{"compound": "Ni3FeSi2", "space_group": "P-3m1, trigonal", "system": "under an applied pressure of 3 GPa", "method": "PBE", "volume [Å³ per atom]": 10.8}
{"compound": "Ba2CrSi3", "space_group": "Pnma", "method": "PBE", "volume [Å³ per atom]": 26.7}
{"compound": "GaB5As6", "space_group": "Pmm2", "system": "-3% uniaxial strain along [001]", "method": "r2SCAN+D3(BJ)", "volume [Å³ per atom]": 14.6}
{"compound": "CoCu3", "space_group": "Fm-3m, cubic", "method": "SevenNet-l3i5 (machine-learned potential)", "remark": "not the ground state", "volume [Å³ per atom]": 11.5}
{"compound": "ZnCdSSe", "space_group": "P3m1, trigonal", "system": "under an applied pressure of 6 GPa", "method": "LDA", "volume [Å³ per atom]": 21.2}
{"compound": "WTiSi4", "space_group": "Amm2, orthorhombic", "system": "+2% uniaxial strain parallel to [100]", "method": "PBEsol", "volume [Å³ per atom]": 13.9}
{"compound": "Hf2SrBaO6", "space_group": "Imm2, orthorhombic", "method": "r2SCAN", "volume [Å³ per atom]": 14.2}
{"compound": "MgLa3", "space_group": "Pm-3m, cubic", "method": "MACE-MPA-0 (machine-learned potential)", "volume [Å³ per atom]": 34.0}